Crystal	Space group	System	expt.	Theory	Remark	Result
CoNiSi2	No. 31	(100)-oriented surface, d_slab = 9.5 Å	-	DFT (PBE)	-	work function φ 4.68 eV
cassiterite (O2Sn)	-	(001)-oriented surface, d_slab = 8.0 Å	O2Sn (P42/mnm): ionisation energy 8.6 eV	PBE+D3(BJ)	-	ionization potential (IP) 6.35 eV
CdHgS2	No. 160	Cd-site Ga (Ga_Cd), 1 out of 7	-	DFT (PBEsol)	-	cell length a 4.142 Å; unit-cell parameter c 20.14 Å; average distance from the dopant site to its 4 nearest neighbors 2.322 Å; ΔV/V (per-atom volumes) -0.449 %
CHfN2Ti2	No. 139	-	-	DFT (PBE)	-	density of states within about 0.2 eV of the Fermi energy 0.380 states/eV per atom
antifluorite Li2S	No. 225	(110)-oriented surface, d_slab = 10.1 Å	-	LDA (VWN)	-	theoretical smallest direct gap 3.298 eV
Al2AsP	No. 156	neutral interstitial H (H_i), cell size N_atoms = 48	-	AM05	doubtful	net μ_spin per cell 0.110 μB; maximum local spin moment 0.004 μB
CoNiPt2	No. 47	(110)-oriented surface, d_slab = 8.7 Å	-	DFT (PBE)	-	work function φ 5.24 eV
SSeZn2	No. 156	(11-20)-oriented surface, d_slab = 9.7 Å	-	DFT (PBE)	doubtful: it includes the strain energy of another functional's geometry	specific surface energy 0.38 J m⁻²
HfSi4Ti	No. 12	Si-site Al (Al_Si) (next to 3 Hf, 4 Si and 1 Ti), 12.5% Al substitution	-	DFT (PBE)	-	cell length a 14.05 Å; cell length b 3.649 Å; unit-cell parameter c 7.288 Å; average distance from the dopant site to its 8 nearest neighbors 2.707 Å; ΔV/V (per-atom volumes) 1.046 %
La2YLuO6	P3m1	-	-	SevenNet-0 (machine-learned potential)	without LO-TO splitting	top zone-centre optical mode 552 1/cm
CuO4Sn3	No. 99	Sn-site Sb (Sb_Sn) (site 3 of 3), 1 out of 12	-	SevenNet-0 (machine-learned potential)	doubtful: it includes the strain energy of another functional's geometry	substitution energy E_sub 0.41 eV
Pb2SSe	No. 99	(110)-oriented surface, d_slab = 15.3 Å	-	DFT (PBE)	-	ionization potential (IP) 4.50 eV